Computed values

[r2SCAN+rVV10//rev-vdW-DF2] reaction Ru(EtCp)2* + O* → Ru(cyclo[C(CH2CH3)CCHCHCH])(EtCp)* + OH* on Ru(10-15) (remark: this method puts whole depositions too far uphill): energy change of the surface reaction, each species adsorbed on its own = -1.92 eV
[optB88-vdW//rev-vdW-DF2] step Al(acac)_ad → Al_ad + acac_ad on the Mo(110) slab, acac: acetylacetonate (remark: this method puts whole depositions too far uphill): energy change of the surface reaction, each species adsorbed on its own = 0.13 eV
[RPBE//rev-vdW-DF2] decomposition step of surface-bound cyclic CH(O)CHCHCHCHCHCHCH to cyclic CHCHCHCHCHCHCHCH plus adsorbed O on Cu(111) (remark: not checked against measurements): energy change of the surface reaction, each species adsorbed on its own = -0.60 eV
[rev-vdW-DF2] the reaction CH3OH* → CH3O* + H* on N/Ti-terminated TiN(100) (remark: not checked against measurements): energy change of the surface reaction, each species adsorbed on its own = -0.21 eV
[r2SCAN+rVV10//rev-vdW-DF2] CCCHCCF2_ads → CCCHCCF_ads + F_ads on aluminum-terminated theta-phase CuAl2(001) (remark: not checked against measurements): energy change of the surface reaction, each species adsorbed on its own = -1.97 eV
[optB88-vdW//rev-vdW-DF2] elementary step *Al(N(CH3)2)F2 → *Al(N(CH3)2)F + *F on IrAl(110) (Al/Ir-terminated) (remark: this method puts whole depositions too far uphill): energy change of the surface reaction, each species adsorbed on its own = 0.75 eV
[optB88-vdW//rev-vdW-DF2] MoF6* + H* → MoF5* + HF* on the Mo/N-terminated β-Mo2N(001) surface (remark: this method puts whole depositions too far uphill): energy change of the surface reaction, each species adsorbed on its own = -0.75 eV
[rev-vdW-DF2 on r2SCAN+rVV10 geometries] borophosphosilicate glass with a 3:2:14 molar ratio of boron to phosphorus to silicon (model composition Si28B6P4O75), reaction B-O + H2 → B-H + H-O of one molecule with one B-O bond, for cleavage of one typical 1.35 Å bond between the B under attack (bound to 3 O) and the departing O (bound to 1 B and 1 Si, bond angle 149°) (remark: the same calculation in r2SCAN+rVV10 missed its lab check on reaction energies; the glass is a bond-switching model; the attacked bond doesn't fully break): energy of the product minus that of the free molecule plus the empty glass = 0.72 eV
[RPBE//rev-vdW-DF2] surface reaction CH3CH2CHC_ads → CH3CHCHC_ads + H_ads on NiSi(010) terminated by both Ni and Si atoms (axis convention b < a < c) (remark: not checked against measurements): energy change of the surface reaction, each species adsorbed on its own = -0.03 eV
[HSE06-D3(BJ)//r2SCAN+rVV10] clean (10-10) surface of InN, reaction Zn (adatom) + In (top layer) → Zn (top layer) + In (adatom) (an adatom's exchange into the top layer), cell cross-section 1.61 nm² parallel to the surface (remark: not checked against measurements): energy of the products relative to the reactants = -0.65 eV
[r2SCAN+rVV10//rev-vdW-DF2] reaction Co(EtCp)* + H* → Co* + EtCpH* on Co(0001), EtCpH: 1-ethylcyclopentadiene (remark: this method puts whole depositions too far uphill): energy change of the surface reaction, each species adsorbed on its own = 0.79 eV
[HSE06-D3(BJ)//r2SCAN+rVV10] amorphous SiO2 with 4.1 OH/nm², reaction [C2H3O2]* + Ti(NMe2)4 → NMe2* + [C2H3O2]Ti(NMe2)3 (Ti(NMe2)4 = tetrakis(dimethylamido)titanium) at a full inhibitor layer of acetic acid (bound by AcOH + OH* → C2H3O2* + H2O; 3.4 per nm²), less one molecule per cell,, cell footprint 1.45 nm² (remark: not checked against measurements; one patch of a glass that a learned potential made; the slab has a lower form): reaction energy from the separated reactants to the adsorbed products = -1.23 eV